monoclinic KSr₂AcS₄ (space group P2/m)
functional: r2SCAN+rVV10 shifted to the HSE06 gap
refractive index at 589 nm (at 40° from c): 2.17
refractive index at 589 nm (along b): 2.19
refractive index at 589 nm (at 22° from a): 2.23